HSE12s predicts that WMoSi4C6 (space group P3m1) has a cell volume per atom of 11.0 Å3/atom.
SG4 predicts that CaPdO3 (space group P6322) has an elastic modulus C33 of 298.9 GPa, an elastic modulus C44 of 48.26 GPa, a Poisson's ratio νH in the Hill approximation of 0.308, a longitudinal wave velocity of the polycrystalline aggregate of 5.859 km/s, a speed of sound (shear waves, polycrystal) of 3.086 km/s and a Debye characteristic temperature from elastic data of 432.1 K.
DFT (LDA) gives AuInSn2 (space group P4mm) a DOS near EF (about ±0.2 eV) of 0.429 states/eV per atom and an average electron speed at the Fermi level of 8.971 10⁵ m/s.
rSCAN predicts that MgPd3Pt2 (space group P-3m1) has a DOS near EF (about ±0.2 eV) of 0.825 states/eV per atom.
DFT (r2SCAN) predicts that CsK3H3Br (space group Pmmm) (remark: doubtful) has a hole effective mass (harmonic mean over directions) of 2.317 m₀.
hybrid DFT (HSE06) gives KCdCl2Br (space group P4/mmm) a length of lattice vector a of 5.206 angstrom, a unit cell dimension c of 5.540 angstrom, a volumetric mass density of 3.344 g/cm3 and an average nearest-neighbour interatomic distance of 2.852 angstrom.
r2SCAN+D3(BJ) predicts that Ti4N4At3Br (space group Fmm2) has a volumetric mass density of 6.271 g/cm3, an average nearest-neighbour interatomic distance of 2.280 angstrom, a length of lattice vector a of 7.017 angstrom, a unit cell dimension b of 7.878 angstrom, a unit cell dimension c of 18.34 angstrom and an average nearest-neighbor distance at the 4-coordinate Ti site of 2.013 angstrom.
HISS gives Ba2CoAgC (space group P4/mmm) a DOS near EF (about ±0.4 eV) of 0.465 states/eV per atom.
MEAM (force field) predicts that MoPt3 (space group Pmmn) ((100) plane strained biaxially by -1.6%) has an energy relative to the unstrained structure of 9.675 meV per atom and an average in-plane stress (tensile positive) of -6.921 GPa.
DFT (PBEsol) gives PbSi3C3Sn (space group Pm) ((001) plane strained biaxially by -1%) a calculated band-gap energy of 0.00 eV.
vdW-DF2 predicts that NiPt2Co (space group P4/mmm) has a total magnetic moment per atom of 0.86 μB per atom.
DFT (LDA) gives Lu3GeS2 (space group P-3m1) (lattice fixed to that of Sc3GeS2) a DOS near EF (about ±0.2 eV) of 0.354 states/eV per atom.
PET-OMAD-S+D3(BJ) (machine-learned potential) gives InGa5Se5S (space group Cm) (external pressure of 4 GPa) a cell volume per atom of 21.3 Å3/atom.
DFT (r2SCAN) predicts that LiAg2Sc3O6 (space group C2/m) has an εs of 13.3.
DFT (LDA) predicts that HfZrSn (space group I4mm) has a cell volume per atom of 21.0 Å3/atom.
PET-OMat-S (machine-learned potential) gives Zr2CSb (space group R-3m) an elastic modulus C44 of 37.25 GPa, a Poisson's ratio νH in the Hill approximation of 0.354, a longitudinal wave velocity of the polycrystalline aggregate of 4.959 km/s, a speed of sound (shear waves, polycrystal) of 2.360 km/s and a Debye characteristic temperature from elastic data of 300.1 K.